Calculated properties

## Cu1 Mo1 Ti2 Zr2 (P4/nmm)
r²SCAN results
volume: 17.8 Å³/atom

## Y2Mg6S9 (P-31m)
r²SCAN results
electronic permittivity by r2SCAN: 5.24